Computed values

When InAl2N3 (Cmc21) (element: N) is calculated with r2SCAN, with a core hole, the site-averaged nitrogen 1s XPS binding energy calculated with a core hole is 394.73 eV and the range of N 1s core-level binding energies across sites is 0.02 eV.